DFT results

Calculations on a surface W atom (bonded to 10 W, and to C of the adsorbate; level with the adsorbate-free surface's top heavy atom) beside intact adsorbed Ta(NMe2)5 on clean W(110) (coverage 0.88 per nm²) with r2SCAN on r2SCAN+rVV10 geometries (remark: partly dissociated, with a bond stretched by over 18%; at best metastable, as a reacted form is lower) yield a ground-state QTAIM charge of W of 0.05 e and a Bader charge on core-ionised W, counting the hole's positive charge of -0.53 e.